formula; symmetry; case; method; result
SnAg7; Fm-3m; +1.5% biaxial strain parallel to (111); r2SCAN+SOC; volume 18.3 Å³/atom
AlNb2Ta; P4/mmm; -; hybrid DFT (HSE06); K0 178 GPa
ScMgNO; P4/mmm; +2.4% uniaxial deformation along [001]; TASK; computed energy gap 1.64 eV
PtKRbC2; P3m1; -; DFT-PBEsol; volume 24.5 Å³/atom
CdCa3O4; Pmmm; -; DFT (LDA); computed Eg (direct) 2.845 eV
RbPbSbBr5Cl; P1; -; DFT-PBEsol; conduction-band effective mass 0.61 m_0
zinc silicate-III; Pnma; strained +3% in shear between [001] and [010]; hybrid DFT (HSE06); lowest Γ-point phonon frequency excluding acoustic modes (imaginary reported as negative) 70.17 cm⁻¹
Ga2Al2AsBi3; P3m1; same cell size and shape as Ga2Al2AsSb3; DFT (r2SCAN); "average nearest-neighbour interatomic distance 2.580 Å; average of the 4 shortest interatomic distances from the Bi site 2.656 Å"